PBEsol+DMFT run on thiospinel Sc2MnS4 (remark: not the ground state) finished: largest lasting moment of a d shell in the paramagnet = 4.748 μB, largest instantaneous moment of a d shell = 4.775 μB
PBEsol+DMFT run on Fe2PtAu (space group P4/mmm), (110) surface, 5.7 Å film finished: largest lasting moment of a d shell in the paramagnet = 2.876 μB, largest instantaneous moment of a d shell = 2.982 μB
PBEsol+DMFT run on VPt3 (space group Pm-3m) finished: largest lasting moment of a d shell in the paramagnet = 1.347 μB, largest instantaneous moment of a d shell = 2.216 μB
PBEsol+DMFT run on Li2MnI5 (space group Cm) finished: largest lasting moment of a d shell in the paramagnet = 4.354 μB, largest instantaneous moment of a d shell = 4.431 μB
PBEsol+DMFT run on Ta2CrFe (space group Fm-3m) finished: largest lasting moment of a d shell in the paramagnet = 0.237 μB, largest instantaneous moment of a d shell = 1.764 μB
PBEsol+DMFT run on Fe2PdNi6, thin (001)-oriented layer, about 7 Å thick (on the ordered crystal's own axes), with Pt for the outermost Ni finished: largest lasting moment of a d shell in the paramagnet = 2.703 μB, largest instantaneous moment of a d shell = 2.882 μB
PBEsol+DMFT run on Sc3RuGa2Zn3 (space group P-62m) finished: largest lasting moment of a d shell in the paramagnet = 0.084 μB, largest instantaneous moment of a d shell = 1.394 μB, mass enhancement of the quasiparticles = 1.031
PBEsol+DMFT run on HgCoC4N4Se4 (space group P1), P_N, 1 in 8 finished: largest lasting moment of a d shell in the paramagnet = 2.752 μB, largest instantaneous moment of a d shell = 2.813 μB
PBEsol+DMFT run on D03 Fe3Ga (space group Fm-3m) finished: largest lasting moment of a d shell in the paramagnet = 2.354 μB, largest instantaneous moment of a d shell = 2.631 μB
PBEsol+DMFT run on Zr5NiSb3 (space group P63/mcm), Co substituting for Ni, 25% Co finished: largest lasting moment of a d shell in the paramagnet = 0.302 μB, largest instantaneous moment of a d shell = 1.508 μB
PBEsol+DMFT run on Hf3Rh2NiGa3 (space group P-62m), (10-10) surface, 6.1 Å film finished: largest lasting moment of a d shell in the paramagnet = 0.074 μB, largest instantaneous moment of a d shell = 1.220 μB, mass enhancement of the quasiparticles = 1.040
PBEsol+DMFT run on RhCo2Ni2Al5 (space group P4/mmm), (101) surface, 5.6 Å film finished: largest lasting moment of a d shell in the paramagnet = 1.262 μB, largest instantaneous moment of a d shell = 1.703 μB, mass enhancement of the quasiparticles = 2.873
PBEsol+DMFT run on Fe2ZnAl (space group I4/mmm), Hg substituting for Zn, 1 in 9 finished: largest lasting moment of a d shell in the paramagnet = 1.724 μB, largest instantaneous moment of a d shell = 2.228 μB
PBEsol+DMFT run on Sr3NbFe2O9 (space group P-3m1), Va_Sr^{0} (site 1 of 2), 45-atom cell finished: largest lasting moment of a d shell in the paramagnet = 3.954 μB, largest instantaneous moment of a d shell = 4.090 μB
PBEsol+DMFT run on NbCoTe2 (space group Cmce), sheet, 1 layer finished: largest lasting moment of a d shell in the paramagnet = 0.329 μB, largest instantaneous moment of a d shell = 1.738 μB, mass enhancement of the quasiparticles = 1.409
PBEsol+DMFT run on RbNa2NiO2 (space group I4/mmm), (100) surface, 4.6 Å film finished: largest lasting moment of a d shell in the paramagnet = 1.049 μB, largest instantaneous moment of a d shell = 1.208 μB
PBEsol+DMFT run on Fe6Pd8CoNi (space group Cmmm) finished: largest lasting moment of a d shell in the paramagnet = 2.860 μB, largest instantaneous moment of a d shell = 2.993 μB
PBEsol+DMFT run on Cr2Ti2NbN5 (space group I4mm), Va_Cr^{0} (site 2 of 2), 50-atom cell (remark: not the ground state) finished: largest lasting moment of a d shell in the paramagnet = 2.798 μB, largest instantaneous moment of a d shell = 3.061 μB
PBEsol+DMFT run on MgRu4FeGa2 (space group P4/mmm) (remark: not the ground state) finished: largest lasting moment of a d shell in the paramagnet = 2.323 μB, largest instantaneous moment of a d shell = 2.630 μB
PBEsol+DMFT run on ScPd5Te (space group P4/mmm) finished: largest lasting moment of a d shell in the paramagnet = 0.017 μB, largest instantaneous moment of a d shell = 0.669 μB
PBEsol+DMFT run on MgAl2O4 (space group I4_1/amd), Mn_Mg, 1 in 4 finished: largest lasting moment of a d shell in the paramagnet = 4.823 μB, largest instantaneous moment of a d shell = 4.841 μB
PBEsol+DMFT run on Fe7Rh (space group Im-3m), Mn_Rh, 1 in 4 finished: largest lasting moment of a d shell in the paramagnet = 2.099 μB, largest instantaneous moment of a d shell = 2.623 μB
PBEsol+DMFT run on TaNb2Si6 (space group C222), (001) surface, 6.6 Å film finished: largest lasting moment of a d shell in the paramagnet = 0.172 μB, largest instantaneous moment of a d shell = 1.750 μB, mass enhancement of the quasiparticles = 1.062
PBEsol+DMFT run on MgZr2Ti (space group P4/mmm), (110) surface, 4.3 Å film finished: largest lasting moment of a d shell in the paramagnet = 0.112 μB, largest instantaneous moment of a d shell = 1.651 μB, mass enhancement of the quasiparticles = 1.036
PBEsol+DMFT run on TiVMo2N4 (space group P-6m2) finished: largest lasting moment of a d shell in the paramagnet = 0.139 μB, largest instantaneous moment of a d shell = 1.680 μB, mass enhancement of the quasiparticles = 1.169
PBEsol+DMFT run on Heusler MnRu2Sb finished: largest lasting moment of a d shell in the paramagnet = 3.664 μB, largest instantaneous moment of a d shell = 3.805 μB
PBEsol+DMFT run on BaNiO3 (space group P6_3mc), Be_O, 4.17% Be finished: largest lasting moment of a d shell in the paramagnet = 0.925 μB, largest instantaneous moment of a d shell = 1.321 μB
PBEsol+DMFT run on LiMnO2 (space group Fddd), Va_O^{0}, 32-atom cell finished: largest lasting moment of a d shell in the paramagnet = 4.691 μB, largest instantaneous moment of a d shell = 4.725 μB
PBEsol+DMFT run on PdInPb (space group Ima2) finished: largest lasting moment of a d shell in the paramagnet = 0.016 μB, largest instantaneous moment of a d shell = 0.684 μB, mass enhancement of the quasiparticles = 1.007
PBEsol+DMFT run on Nb3S4 (space group P6_3/m), Fe_Nb, 8.33% Fe finished: largest lasting moment of a d shell in the paramagnet = 2.587 μB, largest instantaneous moment of a d shell = 2.808 μB
PBEsol+DMFT run on MnTe2S6 (space group C2/m), freestanding sheet, 1 layer finished: largest lasting moment of a d shell in the paramagnet = 3.189 μB, largest instantaneous moment of a d shell = 3.417 μB
PBEsol+DMFT run on NbVMn2 (space group P4/mmm) finished: largest lasting moment of a d shell in the paramagnet = 0.138 μB, largest instantaneous moment of a d shell = 1.859 μB, mass enhancement of the quasiparticles = 1.251